First-principles data

| Crystal | Space group | System | Theory | Remark | Result |
|---|---|---|---|---|---|
| Ti_2 cluster on the clean m-HfO$_{2}$($\bar{1}$11) surface | - | minimum-energy surface-parallel geometry | r2SCAN+rVV10 | - | shortest Ti-Ti distance in the cluster 2.91 Å; d$_{min}$(O_surf) 2.04 Å; cluster charge by Bader (QTAIM) partitioning 1.32 e; cluster net spin magnetic moment from Hirshfeld analysis 3.2 μB; energy to detach the cluster from the support with its shape held frozen (positive if bound) 5.19 eV |
| indium zinc oxide (amorphous, 1 In per 3 Zn) | - | In atom (neighbours O at 2.08, 2.13, 2.18 and 2.29 Å; H at 1.81 Å; nearest metal In at 3.09 Å; 1.81 Å from the defect) at an O vacancy holding one H (charge +1; as H on metal; the missing O was bonded to 3 In and 1 Zn; nearest metals In at 2.0 Å, In at 2.3 Å, Zn at 2.6 Å, In at 2.7 Å and In at 3.6 Å) | HSE06 ΔSCF on r2SCAN geometries | not checked against measurements; a learned potential made the glass; without the cell's charged background, about 0.2 eV higher per unit of positive charge | In 3d chemical shift in binding energy, referenced to the average of all In sites in the defect-free film 0.18 eV |
| monolayer PtSe2 on a polar monolayer of CuGaP2Se6 | - | √3×√3 on 1×1 cells, rotated by 30°, the polar layer strained to fit, as the polar layer's dipole switches from away from PtSe2 to toward it | r2SCAN+rVV10 | not checked against measurements | (E$_{final}$ − E$_{initial}$)/A -1.54 meV/Å²; change in the electrostatic potential step ΔV (vacuum above minus vacuum below) 0.738 V; ΔVBO (PtSe$_{2}$ VBM − polar-layer VBM) -0.265 eV; change in conduction band offset (PtSe$_{2}$ CBM minus polar-layer CBM) -0.489 eV; average ESP shift at PtSe$_{2}$ sites relative to polar-layer sites 0.393 V |
| surface-hydroxylated α-Al$_{2}$O$_{3}$(0001) with bridge-bonded OH at an areal density of 15.3 nm⁻² | - | band of the antisymmetric C-H stretch of CH3 bonded to N (the lower in wavenumber of 2 such; 2 modes per cell) at the reacting site before the step O-H* + O-SiMe2(NMe2)* → (O)2SiMe2* + HNMe2 (earlier: SiMe2(NMe2)2 binds at O-H and loses NMe2 as HNMe2), A$_{cell}$ = 1.4 nm² | rev-vdW-DF2 | not checked against measurements | out-of-plane IR intensity per cell 9.9 km/mol |
| wurtzite AlN | P63mc | Hf on Al's site next to Zn on Al's site, charge +1, spin 1/2, about Cs symmetry, nucleus: Zn with 4 N at 1.96 to 2.19 Å, part of the defect, 2.19 Å from the atom with the most spin | DD-PBE0 on HSE06 geometries | the isotropic part lacks core polarization | ⁶⁷Zn Fermi contact parameter a -54.4 MHz; ⁶⁷Zn dipolar hyperfine coupling T (A∥ = a$_{iso}$ + 2T) 9.33 MHz |
| substitutional Nb at a lattice site 4.6 Å below the stepped Ir(211) surface | - | - | rev-vdW-DF2 | - | signed vertical distance of Nb above the clean slab's top atoms -4.58 Å; Δr(Nb) relative to the lattice site 0.02 Å; distance from the niobium atom to its nearest iridium neighbor 2.72 Å; net charge on niobium (Bader partitioning) 1.47 e; maximum host-atom displacement 0.05 Å |
| amorphous Ga2O3 | - | O atom (bonded to 3 Ga; 2.67 Å from the defect) (the lower in shift of 2 such) at an O vacancy holding two H (charge 0; as two H on metals; the missing O was bonded to 3 Ga; nearest metals Ga at 1.8 Å, Ga at 1.9 Å, Ga at 2.0 Å, Ga at 2.8 Å and Ga at 3.2 Å) | r2SCAN | not checked against measurements; a learned potential made the glass; with the core hole its sign may differ | O 1s binding energy shift without final-state effects, relative to the O average in the defect-free film -0.52 eV; change in the atom's initial-state O 1s binding energy on introducing the defect 0.16 eV |
| HfZrO4 | Pc | Al on Zr's site next to Ti on Hf's site, polar orthorhombic phase, Hf and Zr in alternate (001) planes, charge 0, spin 1/2, about C1 symmetry, nucleus: O with 1 Ti at 1.96 Å and 2 Zr at 2.03 to 2.28 Å, 2.7 Å from the atom with the most spin | r2SCAN on HSE06 geometries | a lower, rearranged state exists | ¹⁷O quadrupolar coupling constant C$_{Q}$ 1.89 MHz; net unpaired spin inside the atomic Voronoi polyhedron 0.054 electrons |